| compound | symmetry | case | functional | remark | result |
|---|---|---|---|---|---|
| atomic O adsorbed on Ir(111) precovered with 7.4 O per nm² | - | 1.61 nm² cell | rev-vdW-DF2 | - | shortest interfacial O–Ir bond, adsorbate O to surface Ir 2.02 angstrom |
| vacancy-compensated layered hexagonal Al$_{0.67}$Sc$_{0.33}$N (buckling fixed at zero, 6.25 cation% Mg, 2.08% of N sites vacant) | - | zero pressure, one Al$_{29}$Sc$_{16}$Mg$_3$N$_{47}$ SQS | GGA-PBEsol | not checked against measurements | cell parameter a 3.460 angstrom; c-axis lattice constant 4.270 angstrom |
| RhCl adsorbed on O-precovered Rh(111) with 7.9 O atoms per nm² | - | slab cell with a surface area of 1.01 nm² | r2SCAN+rVV10//rev-vdW-DF2 | the same calculation in rev-vdW-DF2 missed its lab check on clean surfaces; the layer rearranges into a higher form than its reference, and a lower one may exist; the search may have missed a lower arrangement of the layer; the slab's lower magnetic state isn't used | formation energy (reference species: Rh(s), HCl(g), H$_2$(g)) 0.87 eV; change in adsorption energy relative to the clean surface (positive = weaker binding) 0.76 eV |
| In-Ga-Zn oxide (amorphous, 10:1:1 metal atomic ratio) | - | O atom (bonded to 3 In; 2.61 Å from the defect) at interstitial H (charge +1; as a hydroxyl; nearest metals In at 2.5 Å, In at 2.6 Å, In at 2.8 Å, In at 2.9 Å and In at 2.9 Å) | LAK on r2SCAN geometries | such values missed their lab check; a learned potential made the glass; the structure isn't a minimum in HSE06; includes a lasting rearrangement of the glass | ¹⁷O quadrupole coupling constant (C_Q) 5.45 MHz |
| bare Si0.5Ge0.5(100), with buckled dimers (p(2×2)) | - | surface Si atom (bonded to 2 Si and Ge, and to I of the adsorbate; 0.6 Å below the adsorbate-free surface's top heavy atom) beside reacted SiH2I2 (split into H2ISi (on Ge and Si) and I (on Si)), coverage 0.82 per nm² | r2SCAN+rVV10 | one random arrangement of the alloy; other products may be lower | bond distance R(Si–Si) 2.36 angstrom; Si–Ge bond length 2.47 angstrom; surface–adsorbate Si–I bond length 2.49 angstrom |
| NH$_2$/H-terminated AlN(10$\bar{1}$0) (one NH$_2$ on each top-layer Al, one H on each top-layer N) | - | Cl atom (in Cl3Hf; bonded to Hf; accepting an H bond from N; one of 3 alike) of the adsorbed product of the step N-H* + HfCl4 → N-HfCl3* + HCl, coverage = 1.08/nm2 | PBEsol ΔSCF on r2SCAN+rVV10 geometries | not checked against measurements; the product may have lower forms | ΔBE(Cl 2p3/2) vs. Cl bonded to Hf in HfCl$_4$(g) -3.39 eV |
| o-HfO$_2$:Si (Pca2₁, 6.25% of cations) with the dopants filling successive neighbouring cation planes stacked along [010] | - | cell and ions relaxed to zero stress, Hf$_{30}$Si$_2$O$_{64}$ cell, single-domain state, 1 along the long axis, 3 along P measured from the fluorite phase | LDA | not checked against measurements; uncertain, as one strain is very soft; linear only in small strains | piezoelectric charge constant d33 -3.6 pm/V; piezoelectric charge constant d31 -3.8 pm/V; piezoelectric charge constant d32 -1.1 pm/V; piezoelectric charge constant d15 -5.5 pm/V; piezoelectric charge constant d24 8.9 pm/V |
| L12 Rh$_3$Ti | - | r2SCAN-relaxed structure | r2SCAN + Boltzmann transport with a constant mean free path | this method missed its lab check | n$_H$(295 K) from the magnitude of the mean Hall coefficient 4.53 ×10²² cm⁻³; Hall mobility at 295 K normalized to a 1 nm mean free path 1.94 cm²/Vs |
| cleavage of adsorbed BN(C(CH$_3$)(NCH$_3$))(CH$_3$) into surface-bound N,N'-dimethylacetamidinate and B* on the (111) face of nickel | - | Me-amd: N,N'-dimethylacetamidinate | harmonic transition-state theory on r2SCAN+rVV10//rev-vdW-DF2 | the same calculation in rev-vdW-DF2 missed its lab check on barriers | log10 of the forward rate coefficient in s⁻¹ at 200 °C -4.4; log10 of the forward rate coefficient in s⁻¹ at 300 °C -1.4; log10 of the forward rate coefficient in s⁻¹ at 400 °C 0.7; log10 of the reverse reaction rate per site in s⁻¹ at unit coverages and 300 °C 7.6 |
| O-precovered W(110) (θ = 0.5 ML, threefold hollows, 2×1 structure) | - | reaction H2 → H* + H* (with one H going to the surface's O), in-plane cell area 1.13 nm² | r2SCAN+rVV10 | - | d$_{TS}$(H–O) of the bond formed in the reaction 1.23 angstrom; transition-state distance of the cleaved H-H bond 1.07 angstrom; lower bound on the imaginary frequency along the reaction coordinate at the transition state 1364 1/cm |
| gas-phase dissociative electron attachment e⁻ + EtOH → C2H5 + OH⁻ | - | parent molecule: ethanol | r2SCAN-D4//ωB97X-D3(BJ) | not checked against measurements | thermodynamic threshold (T = 0 K) 2.06 eV |
| gaseous Si(OMe)3(OtBu)⁺ | - | doublet, cation of: (tert-butoxy)trimethoxysilane | ωB97X-D3(BJ) | - | Hirshfeld charge on Si 0.60 e; net charge of each methoxo ligand from Hirshfeld analysis -0.06 e; Hirshfeld charge on the tert-butoxide ligand 0.56 e; Hirshfeld ρ$_s$(Si) 0.02; minimum Hirshfeld α − β electron population of a single OMe ligand 0.00; highest sum of Hirshfeld atomic spin populations over one methoxido ligand 0.01 |
| dissociation of CF$_3$Br into CF$_3$ and Br in the gas phase | - | - | B2GP-PLYP-D3(BJ)//ωB97X-D3(BJ) | not checked against measurements | BDE(0 K) 2.85 eV |
| CuAu-I ordered As$_2$GaIn | - | interstitial C diffusion, an ordered alloy, path: the lowest for long-range travel within one plane, charge +2 | r²SCAN | a rival form or path lies close; not checked against measurements | migration volume (positive if pressure raises the barrier) 3.7 Å3; slope of migration energy vs. tensile biaxial strain in the (001) plane 21 meV/%; smallest (signed) strain coefficient of the migration barrier over all orientations, uniaxial tension along tetragonal [100] -35 meV/%; (∂E$_m$/∂ε)_max over orientations, uniaxial stress along [100] in the tetragonal setting, tension positive 56 meV/% |
| Si$_{40}$O$_{40}$N$_{18}$C$_{10}$H$_{14}$ model of amorphous SiOCN with 11 at.% hydrogen | - | reaction Si-O + H2O → Si-OH + H-O of one molecule with one Si-O bond, at a single typical bond 1.63 Å long, where the attacked Si has 2 Si–O, 1 Si–N and 1 Si–C bonds and the leaving O has 2 O–Si bonds 126° apart | r2SCAN+rVV10 | this method missed its lab check on reaction energies; the glass is a bond-switching model; the attacked bond doesn't fully break | reaction energy relative to the gas-phase molecule and the pristine glass (negative = exothermic) 0.87 eV |
| clean RuAl(110) | - | surface Ru atom (bonded to H, 6 Al and 4 Ru, and to C of the adsorbate; 0.2 Å above the adsorbate-free surface's top heavy atom; one of 2 alike) beside intact adsorbed (benzene)(1,3-cyclohexadiene)ruthenium, coverage = 1.00/nm2 | r2SCAN+rVV10 | partly dissociated, with a bond stretched by over 18%; at best metastable, as a reacted form is lower | Ru–H bond length 1.88 angstrom; minimum Ru–Al bond length 2.57 angstrom; largest bond length d(Ru–Al) 2.70 angstrom; d$_{min}$(Ru–Ru) 2.85 angstrom; upper end of the Ru–Ru bond-length range 3.12 angstrom; surface–adsorbate Ru–C bond length 2.38 angstrom |
| gas-phase dissociative ionization e⁻ + InH3(NMe3) → InH3⁺ (as loosely held pieces) + NMe3 + 2 e⁻ | - | - | PBE0-D3(BJ)//ωB97X-D3(BJ) | not checked against measurements | thermodynamic threshold (T = 0 K) 10.35 eV |
| amorphous InGaZnO4 of low density (5.53 g/cm³) | - | In atom (with a share of the trapped electrons; neighbours O at 2.13, 2.19, 2.20 and 2.31 Å; nearest metal Zn at 2.52 Å; 3.7 Å from the defect) at an O vacancy holding one H (charge -1; as H on metal; the missing O was bonded to 1 In, 2 Ga and 1 Zn; nearest metals Ga at 1.8 Å, In at 2.5 Å, Ga at 2.5 Å, Zn at 2.7 Å and Zn at 2.9 Å) | r²SCAN | such values missed their lab check, which had only other elements; a learned potential made the glass; it may ionize in a larger cell; metals trap two of the electrons, and in HSE06 such forms are almost never as stable as charge +1; includes a lasting rearrangement of the glass | ¹¹⁵In quadrupolar coupling constant C_Q -295 MHz; quadrupolar asymmetry 0.18 |
| IrSi | Pnma, orthorhombic | interstitial N diffusion | r²SCAN | not checked against measurements; reaching this path from the most stable site may cost more | [010] migration barrier ΔE$_{mig}$ without zero-point vibrational energy (ZPVE) 1.23 eV; E$_m$ along [010] (with ZPE) 1.19 eV |
| atomic N adsorbed on H-covered Ru(0001) (1 ML H in fcc sites) | - | coverage 0.99 per nm², reacted: NH (with H from the surface, on Ru) | rev-vdW-DF2 | not checked against measurements; other products may be lower | reactive adsorption energy from the gas (negative if exothermic) -5.71 eV |
| gas-phase reaction e + GeH$_3$(OH) → OH⁺ + GeH$_3$ + 2e | - | - | r2SCAN-D4//ωB97X-D3(BJ) | not checked against measurements | thermodynamic threshold (T = 0 K) 17.06 eV |
| silanol-terminated SiO$_2$(101) in the α-cristobalite structure, α$_{OH}$ = 4.9 OH/nm² (single silanols only) | - | reaction Ga-O-H* + HfCl4 → Ga-O-HfCl3* + HCl (next cycle's ligand exchange; following O-H* + GaMe3 → O-GaMe2* + CH4 and then O-GaMe2* + H2O → O-GaMe(OH)* + CH4 and then O-GaMe(OH)* + H2O → O-Ga(OH)2* + CH4; the grafted Ga is bonded to one O and one OH of the surface), in-plane supercell area 1.63 nm² | transition-state theory on RPBE//r2SCAN+rVV10 | r2SCAN+rVV10 missed its lab check on barriers; the products lie above the transition state | log10 k (s⁻¹) for barrier crossing from the adsorbed state, 100 °C 2.4; log10 k (s⁻¹) for barrier crossing from the adsorbed state, 200 °C 4.7; log10 k (s⁻¹) for barrier crossing from the adsorbed state, 300 °C 6.2; log10 k (s⁻¹) for barrier crossing from the adsorbed state, 400 °C 7.3 |
| monoclinic (P21/c) HfO2 with Sr on 3.12% of the cation sites and compensating vacancies on 1.56% of the O sites | - | clamped to the polar phase's (111) plane at 0% biaxial strain, in its own lowest orientation, one quasi-random Hf31SrO63 cell | r2SCAN+rVV10 | the monoclinic phase is strongly distorted | effective coordination number of strontium 5.9; average bond length of Sr 2.410 angstrom; effective coordination number of hafnium 6.1; average bond length of Hf 2.110 angstrom; effective coordination number of oxygen 3.1; average bond length of O 2.115 angstrom |
| the gas-phase reaction H2 → 2 H | - | - | CCSD(T)//PBE0-D3(BJ) | not checked against measurements | reaction enthalpy at 298 K 435.3 kJ mol⁻¹ |
| amorphous In-Ga-Zn oxide (In:Ga:Zn = 4:2:3) | - | O atom (neighbours Ga at 1.83 Å (which has 4 O), Zn at 2.11 Å (5 O), In at 2.18 Å (5 O), In at 2.32 Å (5 O); 3.04 Å from the defect) at an O vacancy holding one H (charge -1; as H on metal; the missing O was bonded to 2 In and 1 Zn; nearest metals In at 1.7 Å, In at 2.1 Å, Zn at 2.1 Å, In at 3.4 Å and In at 3.5 Å) | LAK on r2SCAN geometries | such values missed their lab check; a learned potential made the glass; metals trap two of the electrons, and in HSE06 such forms are almost never as stable as charge +1 | ¹⁷O quadrupole coupling constant (C_Q) 3.08 MHz; quadrupolar asymmetry 0.50 |
| bare Cu2O(111) | - | ordered monolayer of the thiol C12H26S (R-SH → RS* + H*, R = dodecyl, H* on a surface anion), 3.23 molecules per nm², 1 per cell | optB88-vdW on rev-vdW-DF2 geometries | this kind of calculation missed its lab check; such changes were mostly too negative; a non-stoichiometric surface may be more stable; includes a rearrangement of the surface | vacuum level shift ΔE$_{vac}$ on coating, excluding band bending -1.36 eV |
| In-Ga-Zn oxide (amorphous, 3:2:1 metal atomic ratio) | - | In atom (neighbours O at 2.03, 2.05, 2.10 and 2.10 Å; nearest metal Zn at 3.08 Å; 2.24 Å from the defect) at an O vacancy (charge +1; the missing O was bonded to 3 In; nearest metals In at 2.1 Å, In at 2.2 Å, In at 2.3 Å, Ga at 3.0 Å and Ga at 3.4 Å) | r²SCAN | a learned potential made the glass; it may ionize in a larger cell; this form is never the stable one in HSE06 | s-projected atomic spin population (PAW sphere) 0.010 electrons; on-site p spin magnetisation within the PAW radius 0.007 electrons; d contribution to the atomic spin moment inside the PAW sphere 0.005 electrons |
| clean W(110) compared with amorphous SiO$_2$ with an OH density of 4.1 nm⁻² | - | initial uptake of tris(dimethylamino)silane after the inhibitor aniline (100 Pa; a layer with a one-molecule gap in each cell wherever it stays), precursor pressure at the surface 10 Pa | transition-state theory on optB88-vdW//r2SCAN+rVV10 (no better than guessing on published processes) | r2SCAN+rVV10 missed its lab check on sticking probabilities; first steps on ideal surfaces, not a film's selectivity; one patch of a glass that a learned potential made; the slab has a lower form; this approach missed its lab check on selectivity; uptake on W(110) is rough | orders of magnitude by which uptake on W(110) is faster than on SiO$_2$ at 150 °C 0.2; orders of magnitude by which uptake on W(110) is faster than on SiO$_2$ at 250 °C 1.2; orders of magnitude by which uptake on W(110) is faster than on SiO$_2$ at 350 °C 2.2 |
| β-Si3N4(0001) with 6.0 OH and 6.0 NH per nm², carrying the product of O-H* + MoO2(acac)2 → O-MoO2(acac)* + Hacac | - | H2 adsorbed, 1.50 nm² cell | transition-state theory on rev-vdW-DF2//r2SCAN+rVV10 | not checked against measurements; the slab has a lower form | log10 of the rate constant for non-dissociative desorption in s⁻¹ at 150 °C 12.7; log10 of the rate constant for non-dissociative desorption in s⁻¹ at 250 °C 12.6; log10 of the rate constant for non-dissociative desorption in s⁻¹ at 350 °C 12.5; log10 of the rate constant for non-dissociative desorption in s⁻¹ at 450 °C 12.4 |
| B$_2$OsSc | Pnma, orthorhombic | r²SCAN geometry, b < a < c setting | r2SCAN + Boltzmann transport with a constant mean free path | not checked against measurements | orbital contribution to the transverse MR ratio (3-axis avg., B·λ = 100 T·nm) 1.9 %; orbital contribution to the transverse MR ratio (3-axis avg., B·λ = 1000 T·nm) 49 %; orbital LMR at B × MFP = 100 T nm (mean of three axes) 1.2 %; orbital LMR at B × MFP = 1000 T nm (mean of three axes) 19 % |
| I⁺ fragment ion production via e⁻ + SiFI3 → SiFI2 + I⁺ + 2e⁻ in the gas phase | - | - | ωB97M-V//ωB97X-D3(BJ) | not checked against measurements | thermodynamic threshold (T = 0 K) 13.29 eV |
| 4H-CSi | - | defect pair of H at an interstitial site and a C self-interstitial, 4H polytype, charge 0, spin 1/2, about Cs symmetry, nucleus: C with 1 H at 1.09 Å, 1 C at 1.40 Å and 2 Si at 1.81 Å, part of the defect, 1.4 Å from the atom with the most spin | r2SCAN on HSE06 geometries | in a test radical the isotropic part was over 25% off the all-electron value | isotropic ¹³C hyperfine coupling constant -2.31 MHz; dipolar part of the ¹³C hyperfine interaction, (A∥ − A$_{iso}$)/2 8.50 MHz |